First-principles data

compound & space group & case & theory & remark & result \\
\hline
Ag4CuAuNb2Te8 & I-4m2 & pressure: 3 GPa & DFT (PBEsol) & - & mean atomic volume 27 Å^3/atom \\
VTi2Si2C5 & P3m1 & +3% (11-20) biaxial strain, out-of-plane dimension fixed & DFT (PBEsol) & - & magnetization M 0.1 Bohr magnetons per atom \\
MoCo2PtSi5 & Cm & using the MoCo2NiSi5 cell parameters & r2SCAN meta-GGA & doubtful: the gap is so narrow that the bands may be crossed or inverted & calculated minimum vertical band gap 0.344 eV \\
In3Ga2AlP6 & Pm & at 1.5 GPa & HSE06@PBE & - & calculated energy band gap 2.0 eV \\
InGa6P7 & R3m & - & GFN1-xTB (tight binding) & - & mean atomic volume 23 Å^3/atom \\
ordered Mo0.25W0.75S1.75Te0.25 & P3m1 & - & r2SCAN+D3(BJ) & - & ρ_calc 7.375 g/cc; average nearest-neighbour interatomic distance 2.433 angstrom; unit-cell parameter a 3.209 angstrom; unit cell dimension c 25.23 angstrom; average distance from the Mo site to its 6 nearest neighbors 2.410 angstrom \\
LaAgIn5 & P4/mmm & - & BEEF-vdW & - & ΔE_f -0.3 eV atom⁻¹ \\
Ga4Al3P6As & R3m & -1% isotropic strain within the (10-10) plane & PET-OMAD-S (machine-learned potential) & - & mean atomic volume 20 Å^3/atom \\